| crystal | system | functional | result |
|---|---|---|---|
| reactant complex of the gas-phase reaction Hf(CH3O)(MeCp)2(CH3) + HOSiH2OSiH2OH → Hf(OSiH2OSiH2OH)(CH3O)(MeCp)(CH3) + MeCpH | singlet; path: direct proton transfer from the second OH; second reactant: a molecular model of a pair of neighbouring silanols; surface modeled: silica; MeCpH: 1-methylcyclopentadiene | ωB97X-D3(BJ) | Hf-C distance (bond that the reaction breaks) 2.49 Å; Hf-C Mayer bond order (bond that the reaction breaks) 1.72; H-O distance (shorter bond that the reaction breaks) 0.97 Å; H-O Mayer bond order (shorter bond that the reaction breaks) 0.86; H-O distance (longer bond that the reaction breaks) 0.98 Å; H-O Mayer bond order (longer bond that the reaction breaks) 0.87 |
| gaseous Hf(iPr)(NMe2)3⁺ | doublet, cation of: tris(dimethylamido)(isopropyl)hafnium | ωB97X-D3(BJ) | Hf-C distance (center to ligand) 2.500 Å; Hf-N distance (center to ligand) 1.995 Å; smallest C-Hf-N angle 104 degrees; largest C-Hf-N angle 109 degrees; smallest N-Hf-N angle 112 degrees; largest N-Hf-N angle 113 degrees |